Calculated properties

| formula | case | method | remark | result |
|---|---|---|---|---|
| 6-layer stack of BN in Ab Bc Ca Bc Ca Bc stacking | stacking sequence read from the bottom up, capital letters denote anions | rev-vdW-DF2 with spin-orbit coupling | not checked against measurements | valence band maximum at the K point with respect to the top-surface vacuum level -5.897 eV; fraction of the VBM state localized on layer 1 from the bottom 100 %; fraction of the VBM state localized on layer 2 from the bottom 0.00 %; fraction of the VBM state localized on layer 3 from the bottom 0.00 %; fraction of the VBM state localized on layer 4 from the bottom 0.00 %; fraction of the VBM state localized on layer 5 from the bottom 0.00 % |
| bilayer of GaSe-type GaInSe2 (Se-In-Ga-Se from the bottom) on SnSe2 in AbC AccA stacking | stacking listed bottom to top, anions in uppercase, layers strained to a common in-plane lattice constant | r²SCAN+rVV10 | not checked against measurements | VBM relative to the vacuum level above (at 0.25 of the way from Γ to K) -5.917 eV; fraction of the VBM state localized on layer 1 from the bottom 23 %; fraction of the VBM state localized on layer 2 from the bottom 77 %; vacuum-aligned CBM at M (top-side vacuum reference) -4.951 eV; projected weight of the lowest-energy conduction band state on layer 1 from the bottom 97 %; projected weight of the lowest-energy conduction band state on layer 2 from the bottom 3 % |
| 5-layer stack of H-MoTe2 in AbA BcB CaC AbA CaC stacking | stacking sequence read from the bottom up, capital letters denote anions | rev-vdW-DF2 | not checked against measurements | valence band edge referenced to the upper vacuum level -4.973 eV; conduction band minimum relative to the top vacuum level -4.195 eV |
| a bilayer of WSiGeN4 (N-Si-N-W-N-Ge-N from the bottom) in AbBcBbA CaAbAaC stacking | sites lettered from the bottom, anions in capitals | DFT (LDA) | not checked against measurements | valence band edge referenced to the upper vacuum level -5.676 eV; conduction band minimum relative to the top vacuum level -4.688 eV |
| bilayer of GaSe-type GaInTe2 (Te-In-Ga-Te from the bottom) on GaSe-type GaInTe2 (Te-Ga-In-Te from the bottom) in AbbA BaaB stacking | stacking sequence read from the bottom up, capital letters denote anions | DFT (LDA) | not checked against measurements | valence band edge referenced to the upper vacuum level -5.073 eV; conduction band minimum relative to the top vacuum level -4.273 eV |
| vertically stacked bilayer of PtSSe over HfS$_2$ (PtSSe ordered Se-Pt-S from below) in AbC AbC stacking | stacking listed bottom to top, anions in uppercase, layers strained to a common in-plane lattice constant | HSE06 on r²SCAN+rVV10 geometries | not checked against measurements | VBM relative to the vacuum level above (at 0.41 of the way from Γ to K) -6.973 eV; fraction of the VBM state localized on layer 1 from the bottom 3 %; fraction of the VBM state localized on layer 2 from the bottom 97 %; vacuum-aligned CBM at M (top-side vacuum reference) -5.776 eV; projected weight of the lowest-energy conduction band state on layer 1 from the bottom 100 %; projected weight of the lowest-energy conduction band state on layer 2 from the bottom 0.00 % |
| bilayer of GaSe-type Ga2SSe (Se-Ga-Ga-S from the bottom) on PtSe2 in AbC BaaB stacking | stacking listed bottom to top, anions in uppercase, layers strained to a common in-plane lattice constant | optB86b-vdW | not checked against measurements | valence band edge referenced to the upper vacuum level -5.741 eV; conduction band minimum relative to the top vacuum level -4.583 eV |
| an antiparallel bilayer of MgBr2 in AbC AcB stacking | sites lettered from the bottom, anions in capitals | optB86b-vdW | not checked against measurements | valence band edge referenced to the upper vacuum level -7.444 eV; conduction band minimum relative to the top vacuum level -2.834 eV |
| an antiparallel bilayer of MgCl2 on GaS in AbbA BaC stacking | sites lettered from the bottom, anions in capitals, strained to a common lattice | r²SCAN+rVV10 | not checked against measurements | VBM relative to the vacuum level above (at 0.25 of the way from Γ to K) -6.360 eV; fraction of the VBM state localized on layer 1 from the bottom 98 %; fraction of the VBM state localized on layer 2 from the bottom 2 %; vacuum-aligned CBM at M (top-side vacuum reference) -3.633 eV; projected weight of the lowest-energy conduction band state on layer 1 from the bottom 100 %; projected weight of the lowest-energy conduction band state on layer 2 from the bottom 0.00 % |
| double-layer WSSe with AbA BcB stacking order and Se-terminated outer surfaces (planes Se, W, S, S, W, Se) | out-of-plane pressure of 1 GPa, stacking labeled bottom to top, anions in uppercase | rev-vdW-DF2 | not checked against measurements | valence band edge referenced to the upper vacuum level -4.702 eV; conduction band minimum relative to the top vacuum level -3.694 eV |
| a bilayer of PtSSe (S-Pt-Se from the bottom) on SnS2 in AbC AcB stacking | sites lettered from the bottom, anions in capitals, strained to a common lattice | DFT (LDA) | not checked against measurements | valence band edge referenced to the upper vacuum level -5.506 eV; conduction band minimum relative to the top vacuum level -4.681 eV |
| a bilayer of PtSSe (Se-Pt-S from the bottom) on ZrS2 in AbC AcB stacking | sites lettered from the bottom, anions in capitals, strained to a common lattice | optB86b-vdW | not checked against measurements | valence band edge referenced to the upper vacuum level -6.526 eV; conduction band minimum relative to the top vacuum level -6.152 eV |
| monolayer PtSe2 on a polar monolayer of α-In2Se3-type In2Te3 | 2×2 on √3×√3 cells, rotated by 30°, the polar layer strained to fit, the polar layer's dipole towards PtSe2, which lies on its fourfold side | optB86b-vdW | not checked against measurements | valence band edge referenced to the upper vacuum level -4.855 eV; conduction band minimum relative to the top vacuum level -4.512 eV |
| vertically stacked bilayer of ZrSSe over SnSe$_2$ (ZrSSe ordered S-Zr-Se from below) in AbC AbC stacking | stacking listed bottom to top, anions in uppercase, layers strained to a common in-plane lattice constant | rev-vdW-DF2 with spin-orbit coupling | not checked against measurements | E$_v$(Γ) vs. top-surface vacuum level -5.929 eV; fraction of the VBM state localized on layer 1 from the bottom 91 %; fraction of the VBM state localized on layer 2 from the bottom 9 %; vacuum-aligned CBM at M (top-side vacuum reference) -5.490 eV; projected weight of the lowest-energy conduction band state on layer 1 from the bottom 48 %; projected weight of the lowest-energy conduction band state on layer 2 from the bottom 52 % |
| a bilayer of GaSe-type In2SeTe (Se-In-In-Te from the bottom) on GaSe-type In2SeTe (Te-In-In-Se from the bottom) in AbbA CbbC stacking | sites lettered from the bottom, anions in capitals | optB86b-vdW | not checked against measurements | valence band edge referenced to the upper vacuum level -5.323 eV; conduction band minimum relative to the top vacuum level -4.564 eV |
| 0°-aligned MgI$_2$ bilayer with AbC-BcA stacking order | stacking sequence read from the bottom up, capital letters denote anions | rev-vdW-DF2 | not checked against measurements | valence band edge referenced to the upper vacuum level -6.524 eV; conduction band minimum relative to the top vacuum level -3.118 eV |
| bilayer of α-In2Se3-type Al2Se3 (fourfold side up) on α-In2Se3-type Al2Se3 (fourfold side down) in AbBcA CaBbC stacking | stacking sequence read from the bottom up, capital letters denote anions | HSE06 on r²SCAN+rVV10 geometries | not checked against measurements | vacuum-aligned VBM (top-side vacuum, at fractional distance 0.24 from Γ to M) -5.129 eV; fraction of the VBM state localized on layer 1 from the bottom 50 %; fraction of the VBM state localized on layer 2 from the bottom 50 %; vacuum-aligned CBM at M (top-side vacuum reference) -2.829 eV; projected weight of the lowest-energy conduction band state on layer 1 from the bottom 50 %; projected weight of the lowest-energy conduction band state on layer 2 from the bottom 50 % |
| bilayer of boron phosphide on MoSSe (S-Mo-Se from the bottom) in AbA Bc stacking | stacking listed bottom to top, anions in uppercase, layers strained to a common in-plane lattice constant | optB86b-vdW | not checked against measurements | valence band edge referenced to the upper vacuum level -5.325 eV; conduction band minimum relative to the top vacuum level -4.422 eV |
| a CuInP2S6-type monolayer of AgLaP2S6 | relaxed from a polar start, dipole pointing down | r²SCAN+rVV10 | not checked against measurements; another form is lower than the polar one | valence band maximum relative to the vacuum above (at M) -6.644 eV; conduction band minimum at K relative to the top vacuum level -3.948 eV |
| bilayer of GaSe-type GaInS2 (S-Ga-In-S from the bottom) on PtSe2 in AbC AccA stacking | stacking listed bottom to top, anions in uppercase, layers strained to a common in-plane lattice constant | optB86b-vdW | not checked against measurements | valence band edge referenced to the upper vacuum level -5.963 eV; conduction band minimum relative to the top vacuum level -4.705 eV |
| a 4-layer stack of GaSe in AbbA CaaC AccA CbbC stacking | sites lettered from the bottom, anions in capitals | DFT (LDA) | not checked against measurements | valence band edge referenced to the upper vacuum level -5.359 eV; conduction band minimum relative to the top vacuum level -4.147 eV |
| parallel bilayer of GaSe-type AlSe in AbbA BccB stacking | stacking sequence read from the bottom up, capital letters denote anions | optB86b-vdW | not checked against measurements | valence band edge referenced to the upper vacuum level -5.755 eV; conduction band minimum relative to the top vacuum level -4.077 eV |
| a 4-layer stack of GaS in AbbA CaaC AccA CbbC stacking | sites lettered from the bottom, anions in capitals | r²SCAN+rVV10 | not checked against measurements | VBM relative to the vacuum level above (at 0.03 of the way from Γ to K) -5.979 eV; fraction of the VBM state localized on layer 1 from the bottom 14 %; fraction of the VBM state localized on layer 2 from the bottom 36 %; fraction of the VBM state localized on layer 3 from the bottom 36 %; fraction of the VBM state localized on layer 4 from the bottom 14 %; vacuum-aligned CBM at M (top-side vacuum reference) -3.902 eV |
| WSi$_2$N$_4$/WSi$_2$N$_4$ bilayer at 0° twist in AbBcBbA BcCaCcB registry | under +2% biaxial strain, stacking listed bottom to top, anions in uppercase | rev-vdW-DF2 with spin-orbit coupling | not checked against measurements | E$_v$(Γ) vs. top-surface vacuum level -5.007 eV; fraction of the VBM state localized on layer 1 from the bottom 95 %; fraction of the VBM state localized on layer 2 from the bottom 5 %; conduction band minimum at K relative to the top vacuum level -3.617 eV; projected weight of the lowest-energy conduction band state on layer 1 from the bottom 0.00 %; projected weight of the lowest-energy conduction band state on layer 2 from the bottom 100 % |
| bilayer of MoSiGeN4 (N-Ge-N-Mo-N-Si-N from the bottom) on MoSi2N4 in AbBcBbA CaAbAaC stacking | stacking listed bottom to top, anions in uppercase, layers strained to a common in-plane lattice constant | rev-vdW-DF2 with spin-orbit coupling | not checked against measurements | E$_v$(Γ) vs. top-surface vacuum level -5.007 eV; fraction of the VBM state localized on layer 1 from the bottom 98 %; fraction of the VBM state localized on layer 2 from the bottom 2 %; conduction band minimum at K relative to the top vacuum level -3.946 eV; projected weight of the lowest-energy conduction band state on layer 1 from the bottom 0.00 %; projected weight of the lowest-energy conduction band state on layer 2 from the bottom 100 % |
| AbA BcB-stacked H-MoSTe on MoSe$_2$, with H-MoSTe ordered Te-Mo-S from the bottom | stacking listed bottom to top, anions in uppercase, layers strained to a common in-plane lattice constant | DFT (LDA) | not checked against measurements | valence band edge referenced to the upper vacuum level -6.188 eV; conduction band minimum relative to the top vacuum level -5.373 eV |